[r²SCAN+D4+SOC] In7P3AsSb3 (Cm), neutral In vacancy (site 5 of 7), 42-atom cell, from the pure elements (remark: doubtful: it includes the strain energy of another functional's geometry): formation enthalpy = 2.14 eV
[PBEsol] MgZn2O3 (Pm), neutral Mg vacancy (site 2 of 2), 24-atom cell: net spin magnetisation per cell = 1.999 μB, highest spin magnetic moment among all atomic sites = 0.375 μB
[sX-LDA] ordered HgS0.25Se0.5Te0.25 (I-42m): calculated energy separation between the highest filled and lowest empty states = 0.000 eV
[MACE-MPA-0 (machine-learned potential)] SiO2 (Cmc2_1), neutral O vacancy (site 1 of 5), 24-atom cell, O-rich: formation enthalpy = 5.53 eV
[vdW-DF-C09] K4AuCuAs2 (C2/m) (remark: doubtful): directionally averaged hole effective mass (harmonic mean) = 2.045 m_0
[HSE06] FrMnF3 (Pm-3m), neutral F vacancy, 30-atom cell: calculated width of the largest electronic gap close to EF = 3.080 eV, calculated energy separation between the highest filled and lowest empty states = 1.067 eV, net spin magnetisation per cell = 1 μB, highest spin magnetic moment among all atomic sites = 4.488 μB
[PBEsol] VHf3NbC5(010) surface (Imm2), 6.7 Å film: work function Φ = 3.78 eV
[HISS] ordered InP0.4As0.2Sb0.4(100) surface (Imm2), 4.4 Å film (remark: doubtful: it includes the strain energy of another functional's geometry): surface energy = 0.46 J/m2
[HSE06] TlSe-type In0.5Ga0.5Te, Ti substitutional on Ga, 1 in 8: calculated width of the largest electronic gap close to EF = 0.329 eV, calculated energy separation between the highest filled and lowest empty states = 0.000 eV
[HSE06] ordered Ga2S2Te0.25Se0.75 (Pmm2): calculated energy gap = 3.10 eV
[LDA] KSO4 (P-1), neutral K vacancy, 24-atom cell, from the pure elements (remark: doubtful: it includes the strain energy of another functional's geometry): formation enthalpy = 5.91 eV
[LDA] rocksalt USb(001) surface, 18.3 Å film: surface energy = 0.90 J/m2
[MACE-MPA-0 (machine-learned potential)] TiPdAl (P63/mmc): G_VRH = 46.50 GPa, Hill-averaged Young's modulus = 124.5 GPa, elastic constant C11 = 250.2 GPa, elastic constant C12 = 116.7 GPa, elastic constant C13 = 83.42 GPa, elastic constant C33 = 147.1 GPa
[HSE06] Nb2Mo3Se10, atomically thin sheet: average DOS within approximately ±0.4 eV of the Fermi level = 0.155 states/eV per atom
[PBEsol] InGa5TeSe5, neutral Ga vacancy (site 4 of 5) in a sheet, 36-atom cell, from the pure elements: formation enthalpy = 3.06 eV
[HISS] Sc5SbTe4 (I4/m), (100) surface, 9.2 Å film: calculated energy gap = 0.00 eV